compound  symmetry  theory  m_h* (harmonic average over directions) [m_0]
Pb4S2SeTe  Pmm2  r²SCAN  0.259